the first transition state in the aqueous oxidation of the Ge-Si bond of Ge(SiH3)3-SiH3 (a cluster model of SiGe) by H2O2 with F⁻ (3 further explicit waters, etchant at 1 mol/L, its parts already together, multistep oxidation; at this point: Si-F forms) was studied in ωB97M-V/SMD//B3LYP-D4, where its Wiberg index of the scissile Ge–Si bond to the leaving group equals 0.88, its IAO partial charge of the central Ge equals -0.35 e and its net atomic charge of the leaving Si from IAO population analysis equals 0.57 e. Within ωB97M-V/SMD//B3LYP-D4, the first intermediate in the aqueous oxidation of the Ge-Si bond of Ge(OSiH3)2(SiH3)-SiH3 (a cluster model of SiGe under its native oxide) by H2O2 (3 further explicit waters, etchant at 1 mol/L, multistep oxidation; at this point: with the bond whole) is found to have a Wiberg index of the scissile Ge–Si bond to the leaving group of 0.84, an IAO partial charge of the central Ge of 0.77 e and a net atomic charge of the leaving Si from IAO population analysis of 0.60 e. Within ωB97M-V/SMD//B3LYP-D4, the transition state in the aqueous cleavage of the Ge-Si bond of GeH2(SiH3)-SiH3 (a cluster model of SiGe) by water (1 further explicit water, in pure water, direct path with no adduct; at this point: Ge-O forms, Ge-Si breaks and H transfer) is found to have a Wiberg index of the scissile Ge–Si bond to the leaving group of 0.37, an IAO partial charge of the central Ge of 0.50 e, a net atomic charge of the leaving Si from IAO population analysis of -0.13 e and a Wiberg bond index of the forming Ge–O bond of 0.46.